Simulation summary

rev-vdW-DF2 predicts that atomic Cl adsorbed on Ni-terminated δ-Ni2Si(100) (axes b < a < c) precovered with 2.9 PF3 per nm² (1.05 nm² cell) has a shortest interfacial Cl–Ni bond, adsorbate Cl to surface Ni of 2.26 Å.